With r2SCAN, we obtain for Ga substituting for B in ZrFe3B2 in P6/mmm (1 in 12) (remark: doubtful: it includes the strain energy of another functional's geometry) a ΔE_sub of 1.30 eV. With optB86b-vdW, we obtain for arsenic-site tellurium (next to 2 Hf, 4 Pd and 1 Ti) in Hf2TiPd4As4 in #6 (site fraction 1/16) (remark: doubtful: it includes the strain energy of another functional's geometry) a ΔE_sub of 0.39 eV. With r2SCAN, we obtain for barium-site scandium in double perovskite Ba2MgTeO6 (site fraction 1/8) a ΔE_sub of 2.10 eV. Calculations on germanium-site cadmium (site 1 of 2) in GeS2 in #43 (site fraction 1/12) with PBEsol yield a ΔE_sub of 1.26 eV.